{"compound": "hafnon (HfSiO4)", "system": "Si-site P neighboring Hf-site Y (PSi–YHf)", "method": "HSE06", "M_tot (q = +1) [μ_B]": 1, "M_tot (q = 0) [μ_B]": 0, "M_tot (q = -2) [μ_B]": 0}
{"compound": "In4Au2Ba3", "space_group": "C2/m", "system": "(001) surface, terminated by Ba over In", "method": "r2SCAN", "surface energy σ [J/m2]": 0.58}
{"compound": "SrN2O6", "space_group": "Pa-3", "system": "interstitial O (O_i)", "method": "r2SCAN with HSE06 band edges", "(0/+1) level relative to the valence band maximum [eV]": 1.74, "(0/+1) level's depth below the conduction band minimum [eV]": 4.14, "(-1/0) level relative to the valence band maximum [eV]": 3.71, "(-1/0) level's depth below the conduction band minimum [eV]": 2.17, "(-2/-1) level relative to the valence band maximum [eV]": 4.32, "(-2/-1) level's depth below the conduction band minimum [eV]": 1.56}
{"compound": "CuSrSbOSe2", "space_group": "P2_1/m", "system": "(100) surface, terminated by Se over Sb, from the bulk band edges", "method": "HSE06", "electron affinity [eV]": 3.79}
{"compound": "GeAs4Se7", "space_group": "P-3m1", "system": "Se vacancy (VSe), site 2d at 1/3 2/3 0.65", "method": "r2SCAN+rVV10 with HSE06 band edges", "remark": "further charges may be stable", "(0/+2) level relative to the valence band maximum [eV]": 0.14, "(0/+2) level's depth below the conduction band minimum [eV]": 0.60}
{"compound": "chalcopyrite MgGeSb2", "system": "(101) surface, terminated by Sb over Mg and, on the other side, terminated by Mg over Sb", "method": "r2SCAN+rVV10", "mean E_surf [J/m2]": 0.73, "isotropic part of the mean tensile surface stress [N/m]": 1.2}
{"compound": "BaWO4", "space_group": "P21/c", "system": "(100) surface, ending in O over 2 O, from the bulk band edges", "method": "HSE06", "electron affinity [eV]": 2.19}
{"compound": "BaB2Se6", "space_group": "Cmce", "system": "Ba vacancy (VBa)", "method": "r2SCAN with HSE06 band edges", "remark": "further charges may be stable", "(-2/0) level relative to the valence band maximum [eV]": 0.61, "(-2/0) level's depth below the conduction band minimum [eV]": 2.11}
{"compound": "Ba2Al2O5", "space_group": "Imma", "system": "Ti on Al's site, site 4a at 0 0 0", "method": "r2SCAN with HSE06 band edges", "remark": "The perfect crystal gains by a distortion that a defect or a carrier set off in another calculation, so it is probably unstable at 0 K, and these numbers are for the undistorted form; Its formation energy is below zero at every Fermi level, so either the crystal takes up this defect in bulk, or a competing phase that would limit it isn't listed", "300 K emission peak width (FWHM) for capture of a VBM hole by the 0 charge state [eV]": 0.70}
{"compound": "monoclinic HfO2", "space_group": "P21/c", "system": "Ca on Hf's site next to interstitial H", "method": "r2SCAN", "pair binding energy (Ca_Hf^-2 + H_i^+1 → (Ca_Hf-H_i)^-1, positive if bound) [eV]": 0.86, "pair binding energy (Ca_Hf^-2 + H_i^-1 → (Ca_Hf-H_i)^-3, positive if bound) [eV]": -0.18}
{"compound": "high-temperature clinoenstatite (MgSiO3)", "space_group": "C2/c", "system": "interstitial O (O_i)", "method": "r2SCAN with HSE06 band edges", "(0/+1) level relative to the valence band maximum [eV]": 1.15, "(0/+1) level's depth below the conduction band minimum [eV]": 5.43, "(-1/0) level relative to the valence band maximum [eV]": 2.76, "(-1/0) level's depth below the conduction band minimum [eV]": 3.82, "(-2/-1) level relative to the valence band maximum [eV]": 3.11, "(-2/-1) level's depth below the conduction band minimum [eV]": 3.47}
{"compound": "AgCrF7", "space_group": "Pnma", "system": "(001) surface, ending in 2 F (out of CrF2) over F, Cr (out of CrF2), F, 2 F, F, Ag, Ag, F, 2 F, F, CrF2, F, F and CrF2, from the bulk band edges", "method": "r2SCAN", "electron affinity [eV]": 8.18}